Simulation summary

Crystal & System & Theory & Remark & Result \\
\hline
a-SiO$_2$ surface at a coverage of 4.1 OH/nm² & band of the symmetric C-H stretch of CH2 bonded to two C (mixed with the symmetric C-H stretch of CH3 bonded to O; one mode per cell) at the reacting site after the step O-H* + Si(nPr)(OMe)3 → O-Si(nPr)(OMe)2* + MeOH, cell covering 1.5 square nanometres & rev-vdW-DF2 & such values missed their lab check in r2SCAN+rVV10; one small patch, and a learned potential made the glass; the product may have lower forms & harmonic vibrational wavenumber ν̃ 2929 1/cm \\
amorphous InGaZnO4 & O atom (bonded to 1 In, 1 Ga and 2 Zn; 2.97 Å from the defect) at interstitial H (charge -1; as H on metal; nearest metals Ga at 1.7 Å, Zn at 1.7 Å, Ga at 3.0 Å, In at 3.3 Å and Ga at 3.4 Å) & r2SCAN meta-GGA & such values missed their lab check; a learned potential made the glass; the structure isn't a minimum in HSE06; usually not the lowest form at this charge & ¹⁷O C_Q -2.87 MHz; quadrupole asymmetry parameter η 0.70 \\